With hybrid DFT (HSE06), we obtain for Mg on Si's site next to interstitial F in alpha-quartz SiO2 (P3221) (charge -2, spin 1/2, about C1 symmetry, nucleus: Mg with 4 O at 1.89 to 2.19 Å and 1 F at 2.09 Å, part of the defect, 2.19 Å from the atom with the most spin) (remark: the isotropic part lacks core polarization) a ²⁵Mg HFC principal component Aii (smallest in magnitude) of 0.25 MHz, an intermediate-magnitude principal value of the ²⁵Mg hyperfine tensor of 1.78 MHz and a magnesium-25 hyperfine interaction along the principal axis of strongest coupling of 1.83 MHz. Calculations on gaseous SbH2Br⁻ (doublet, anion of: bromodihydridoantimony) with ωB97X-D3(BJ) yield a stockholder (Hirshfeld) charge on Sb of -0.17 e, a Hirshfeld charge q(H) per atom of -0.09 e, a stockholder (Hirshfeld) charge on Br of -0.66 e, a spin population (Hirshfeld) of the antimony atom of 0.76, a Hirshfeld spin density on each hydrogen atom of 0.02 and a spin population (Hirshfeld) of the bromine atom of 0.21. Calculations on dissociative electron ionisation of isolated Be(OH) (products: Be, OH⁺, 2 e⁻) with ωB97M-V//ωB97X-D3(BJ) (remark: not checked against measurements) yield a thermodynamic threshold (T = 0 K) of 17.43 eV. With ωB97M-V//ωB97X-D3(BJ), we obtain for the gas-phase silylation Ir(Me-amd)(CO)2 + SiH4 → Ir(SiH3)(CO)2 + HMe-amd (HMe-amd: N,N'-dimethylacetamidine, Me-amd: N,N'-dimethylacetamidinate) a ratio of the Eckart tunneling-corrected to the uncorrected rate constant for the highest TS at 100 °C of 1, a ratio of the Eckart tunneling-corrected to the uncorrected rate constant for the highest TS at 200 °C of 1, a ratio of the Eckart tunneling-corrected to the uncorrected rate constant for the highest TS at 300 °C of 1 and a ratio of the Eckart tunneling-corrected to the uncorrected rate constant for the highest TS at 400 °C of 1. Calculations on HfCl4 adsorbed on amorphous MoO₃ with an OH density of 4.1 nm⁻², as a model of native Mo oxide (1.46 nm² surface unit cell, gas-phase pressure of 10 Pa) with transition-state theory on rev-vdW-DF2//r²SCAN+rVV10 (remark: not checked against measurements; one patch of a glass that a learned potential made) yield a lg θeq for molecular adsorption at 250 °C, with no reactions considered of -6.2. Calculations on the W_Ti defect in tetragonal perovskite barium titanium oxide with hybrid DFT (HSE06) (remark: the perfect host is probably unstable at 0 K) yield a minimum W–O interatomic distance in charge state +2 of 1.83 Å, an off-center displacement of W (charge state +2) of 0.09 Å, a minimum W–O interatomic distance in charge state +1 of 1.88 Å and an off-center displacement of W (charge state +1) of 0.15 Å. With r²SCAN+rVV10 + transition-state theory with a kT/h prefactor, we obtain for Si_2O≡Si dangling bond near the interface in Si(001)/SiO₂/HfO₂ (0.5 Å into the Si from interface 4, the lower (001) face of Si against SiO2, total charge 0, reaction: Si-H + NH3 → Si-NH2 + H2) (remark: one path at one site in one model; not checked against measurements) a log10 of the zero-point-energy-corrected forward reaction frequency in Hz (s⁻¹) at 125 °C of -19.0 and a log10 of the zero-point-energy-corrected forward reaction frequency in Hz (s⁻¹) at 400 °C of -5.8. Calculations on B₂CaRh₂ (Fddd, no. 70) (r2SCAN-relaxed structure, a < b < c) with LAK yield a ballistic conductance per unit area across the (001) plane of 0.120 ×10¹⁵ S/m², a ballistic conductance per unit area across the (100) plane of 0.190 ×10¹⁵ S/m², a ballistic conductance per unit area across the (010) plane of 0.205 ×10¹⁵ S/m², a ballistic conductance per unit area across the (110) plane of 0.197 ×10¹⁵ S/m², a ballistic conductance per unit area across the (101) plane of 0.191 ×10¹⁵ S/m² and a ballistic conductance per unit area across the (011) plane of 0.184 ×10¹⁵ S/m². With PBEsol ΔSCF on r²SCAN+rVV10 geometries, we obtain for a Mo atom (bonded to 4 N, and to N of the surface) of intact adsorbed Mo(NMe2)4 on a-Si₃N₄ with 4.3 NH₂/nm² and 4.3 NH/nm² (θ = 0.86 nm⁻²) (remark: its lab check passed, but had no case like this; one small patch, and a learned potential made the glass; the surface is metastable, as it has a lower form; partly dissociated, with a bond stretched by over 18%; its calibration, in a metal, may not carry over; a bond of the surface opens; less sure for a transition metal in a compound) a Mo 3d5/2 core-electron binding energy (CEBE) from the adsorbate-free substrate's vacuum level on a scale anchored to one measured line of 233.26 eV. With r²SCAN on HSE06 geometries, we obtain for the N_O–N_O complex in monoclinic hafnium dioxide (charge +3, spin 1/2, on the O site with 3 Hf at a mean 2.08 Å and the O site with 3 Hf at a mean 2.08 Å, about C1 symmetry, nucleus: Hf with 6 O at 2.03 to 2.23 Å and 1 N at 2.46 Å, 2.46 Å from the atom with the most spin) a spin density integrated over the atom's Voronoi cell of 0.021 electrons. With DD-PBE0 on HSE06 geometries, we obtain for the F_N–v_Ga complex in wurtzite gallium(III) nitride (P6₃mc, no. 186) (charge +2, spin 3/2, about Cs symmetry, nucleus: F with 3 Ga at 2.09 to 2.14 Å, part of the defect, 3.56 Å from the atom with the most spin) (remark: a state with opposed spins is lower; the ground state is unsure) a ¹⁹F isotropic hyperfine interaction A_iso of -0.11 MHz, an anisotropic ¹⁹F hyperfine constant b (A∥ = a + 2b) of 2.28 MHz and a spin density integrated over the atom's Voronoi cell of 0.007 electrons. With HSE06-D3(BJ)//r²SCAN+rVV10, we obtain for the reaction [CH3S]* + MoO2Cl2 → Cl* + [CH3S]MoO2Cl at a full inhibitor layer of methanethiol (bound by MeSH + OH* → CH3S* + H2O; 4.5 per nm²) on amorphous Al2O3 with 7.2 OH per nm² (1.11 nm² cell) (remark: not checked against measurements; an unconfirmed saddle; one patch of a glass that a learned potential made; the slab has a lower form) a transition-state energy relative to the separated reactants of -0.47 eV and a transition-state energy relative to the adsorbed state of 0.93 eV.